NaIn3P2Te2 (space group P-4m2)
functional: r2SCAN
enthalpy of formation: -0.53 eV per atom

ScIn2Al2N5 (scandium indium aluminum nitride) (space group R3m), R3m order with 10% unlike pairs
functional: GAM
remark: doubtful: it includes the strain energy of another functional's geometry
enthalpy of formation: -0.19 eV per atom